Compound; Symmetry; Case; Theory; Remark; Result
(101)-oriented α-cristobalite SiO2 with a single-silanol surface concentration of 4.9 × 10¹⁴ cm⁻²; -; "surface O atom (bonded to Si, and to Hf of the adsorbate; 0.3 Å below the adsorbate-free surface's top heavy atom) beside the adsorbed product of the step O-HfCl(OH)2* + H2O → O-Hf(OH)3* + HCl (earlier: HfCl4 binds at O-H and loses Cl as HCl, then H2O replaces the grafted group's Cl with OH, releasing HCl (twice)), coverage 0.61 per nm²"; r2SCAN on r2SCAN+rVV10 geometries; the product may have lower forms; "ground-state q_Bader(O) -1.45 e; O Bader charge (core-hole state, incl. hole charge) -0.82 e"
HfO2(-111) (monoclinic, hydroxylated, 2.3 terminal OH nm⁻² + 2.3 bridging OH nm⁻²); -; "O atom (in C3H9HfNO; bonded to H and Hf, and to Hf of the surface) of the adsorbed product of the step (O)2Hf(NEtMe)2* + H2O → (O)2Hf(NEtMe)(OH)* + HNEtMe (earlier: Hf(NEtMe)4 binds at O-H and loses NEtMe as HNEtMe, then the grafted group loses NEtMe as HNEtMe to another O-H), coverage 0.76 per nm²"; r2SCAN on r2SCAN+rVV10 geometries; the product may have lower forms; "ground-state q_Bader(O) -1.31 e; O Bader charge (core-hole state, incl. hole charge) -0.85 e; Bader electrons gained by the adsorbate upon core-hole creation (overestimates the charge transfer) 0.24"
corundum (Al2O3); -; H–O complex (H_i–O_i), charge -1; r2SCAN meta-GGA; -; net Bader charge of one oxygen atom located 5.3 Å from the centre of the defect -1.67 e
monoclinic InGaZnO4; P2/m, no. 10; Mg–O complex (Mg_Zn–O_i), Ga and Zn ordered in rows, charge +2; r2SCAN meta-GGA; -; "net Bader charge of one oxygen atom located 3.8 Å from the centre of the defect -1.29 e; net Bader charge of one gallium atom located 3.8 Å from the centre of the defect 1.92 e; net Bader charge of one zinc atom located 4.0 Å from the centre of the defect 1.32 e; net Bader charge of one oxygen atom located 4.0 Å from the centre of the defect -1.29 e"